Crystal, Space group, Case, Functional, Calculated lowest direct band-gap energy E_dir [eV]
anticotunnite Li₂O, -, (100)-plane biaxial strain: -3%, DFT (PBEsol), 6.185
MgV₂O₆, "P3̄1m, No. 162", -, HSE06 hybrid DFT, 2.930
C22H2F10O2S3, P-1, -, PBEsol+D3(BJ), 1.865
Ti₄PtS₁₀, "C2/m, No. 12", "biaxially strained by +3% in the (001) plane, cell otherwise fixed", r²SCAN+rVV10, 0.606